formula, symmetry, theory, remark, alloy formation enthalpy from the P4/mmm parent compounds BaSrZr2O6 and BaCaZr2O6 [meV per atom]
Zr4CaSrBa2O12, "I4/mmm, No. 139", DFT (PBE), doubtful: the cell and its end members may not have kept one structure, 0.375